- Ca1 O6 Sn2 Sr1 (space group Amm2): r²SCAN+D3(BJ) (remark: doubtful) m_h* (harmonic average over directions) 1.397 m_0
- ordered Ga0.25Al0.75N (space group Pmm2): GGA-PBEsol average volume per atom 10 Å^3/atom
- ordered Cd0.5Zn0.5S (space group P3m1), (10-10) plane strained biaxially by -2.4%: GGA-PBE calculated direct band gap 1.210 eV
- Cl6 Cr1 Ti1, atomically thin sheet: PBE+D2 ionisation energy 5.2 eV
- Mo1 Si4 Ti3 (space group Pmmm): GGA-PBEsol longest Si bond length in the first coordination shell 2.866 Å
- Bi2 Fe1 O6 Ru1 (space group P4/mmm), at p = 8 GPa: vdW-DF-C09 density of states within about 0.2 eV of the Fermi energy 0.674 states/eV per atom, spin polarisation of the electronic states near the Fermi level -35.53 %, largest on-site spin moment 2.748 μ_B
- Ca1 Si1 V1 (space group P4/nmm): GGA-PBEsol density of states within about 0.2 eV of the Fermi energy 0.689 states/eV per atom
- Pb2SO5 (space group C2/m), -2% uniaxial strain along [010]: GGA-PBE m_h* (harmonic average over directions) 2.054 m_0, strain-induced change in total energy 1.132 meV per atom, σ_uniaxial (tensile > 0) -1.123 GPa